| compound | space group | theory | bare plasma frequency ω_pl [eV] | root-mean-square Fermi velocity [×10⁵ m/s] | ρλ [×10⁻¹⁶ Ω m²] | lowest free-carrier plasma energy [eV] | largest principal plasma frequency [eV] | resistivity–mean free path product along the best axis [×10⁻¹⁶ Ω m²] |
|---|---|---|---|---|---|---|---|---|
| GaCo2Ti3 | #123 | DFT (r2SCAN) | 2.66 | 2.57 | 19.3 | 2.53 | 2.73 | 19.1 |
| Cu2AsSe4 | P-42m | DFT (r2SCAN) | 2.79 | 2.93 | 20.0 | 2.75 | 2.87 | 18.9 |
| SnPd3Ba2 | #166 | DFT (r2SCAN) | 3.61 | 4.04 | 16.8 | 3.23 | 4.27 | 11.9 |
| Pt7Rh5 | #12 | DFT (r2SCAN) | 6.43 | 3.98 | 5.47 | 6.04 | 6.63 | 5.23 |
| Ce3LiRb4Se8 | #166 | r2SCAN+rVV10 | 0.10 | 0.09 | 540 | 0.02 | 0.12 | 367 |
| Co4YGe6 | #121 | DFT (r2SCAN) | 2.73 | 3.33 | 23.2 | 1.65 | 3.13 | 18.1 |
| Pt2Rh2W | #12 | DFT (r2SCAN) | 4.63 | 3.38 | 8.39 | 4.23 | 4.90 | 7.54 |
| MnPt3 | Cmmm | DFT (r2SCAN) | 6.10 | 5.18 | 7.60 | 5.74 | 6.43 | 6.81 |
| Co6FeTi5 | #71 | DFT (r2SCAN) | 3.14 | 3.17 | 17.2 | 2.90 | 3.40 | 14.8 |
| Co4SrSi6 | #121 | DFT (r2SCAN) | 2.48 | 2.97 | 26.4 | 1.53 | 2.84 | 20.8 |
| In2SnBi | P4/mmm | r2SCAN+rVV10 | 8.16 | 11.9 | 9.39 | 8.10 | 8.19 | 9.28 |
| Ag2La | #191 | DFT (r2SCAN) | 4.75 | 5.32 | 12.5 | 3.96 | 5.10 | 11.0 |
| Cu9Ca2Sr | #166 | DFT (r2SCAN) | 4.16 | 4.94 | 16.2 | 3.85 | 4.73 | 13.8 |
| Ru2SrSb2 | #139 | DFT (r2SCAN) | 3.42 | 5.77 | 24.9 | 2.99 | 4.16 | 18.6 |
| Pb4AuCa5 | #123 | DFT (r2SCAN) | 5.78 | 9.85 | 16.0 | 2.20 | 6.90 | 11.8 |
| Ni4SrP3 | #123 | DFT (r2SCAN) | 4.65 | 4.58 | 10.7 | 1.96 | 5.53 | 7.66 |